DFT results

1. Li$_2$VN$_2$(001) in P4$_2$/nmc, no. 137: r2SCAN meta-GGA surface energy 0.71 J/m²
2. SnTcO$_4$(211) in I4$_1$md, no. 109: r2SCAN meta-GGA (remark: may be polar) surface energy 1.65 J/m²